Computed values

crystal & case & theory & remark & result \\
\hline
amorphous La2O3 & reaction La-O + HF → La-F + H-O of one molecule with one La-O bond, at one 2.39 Å bond picked as typical, with the attacked La bonded to 6 O, and the leaving O to 4 La at angles of 91°, 99° and 159° to the bond & rev-vdW-DF2 on r²SCAN+rVV10 geometries & the same calculation in r2SCAN+rVV10 missed its lab check on reaction energies; a learned potential made the glass; other bonds change too; the search is unsure in glasses with a metal; the molecule falls apart with no barrier; the attacked bond doesn't fully break & reaction energy ΔE referenced to the isolated molecule and the bare glass, negative if favorable -1.29 eV \\
H atom loss from the rearranged gas-phase GaH₃(C₂H₄)⁺ ion to give GaH₂(C₂H₄)⁺ & - & ωB97M-V//ωB97X-D3(BJ) & not checked against measurements & ΔE of dissociation at 0 K 1.54 eV \\